Within HSE06, v_O in magnesium oxide (charge +1, spin 1/2, about Oh symmetry, nucleus: Mg with 6 O at 2.09 to 2.14 Å, 2.91 Å from the atom with the most spin, mean of 24 alike) is found to have an e²qQ/h for ²⁵Mg of 1.07 MHz, an electric field gradient asymmetry parameter of 0.53 and a Voronoi spin population of the atom of 0.001 electrons.